First-principles data

Calculations on Cd3PbS4 (Pm, No. 6) (+0.75% biaxial strain in the (001) plane) with HSE yield an electron effective mass of 0.29 mₑ.